DFT results

According to PBEsol, N_O in the TiN(001)–m-ZrO2(010)–TiN(001) capacitor stack with 5.5 surplus O per nm² (0.7 Å from the outermost electrode layer at interface 1, site with 1 Ti + 2 Zr nearest neighbours, areal density 9.2×10¹³ cm⁻²) (remark: one site in one model; the defect moves or rebonds away from this site; includes another atom's leaving its site) has a defect-to-electrode electron transfer (Bader charge analysis) of 0.13 and a Bader charge of the N atom of -0.91 e.
At the LAK level, Cl replacing O in the TaN(001) / a-HfO2 / TaN(001) stack with 4.8 O atoms per nm² in excess (2.0 Å from the outermost electrode layer at interface 1, site with 2 Hf + 1 Ta nearest neighbours, areal density 8.0×10¹³ cm⁻²) (remark: one site in one model) shows a defect-to-electrode electron transfer (Bader charge analysis) of 0.42 and a Bader charge of the Cl atom of -0.75 e.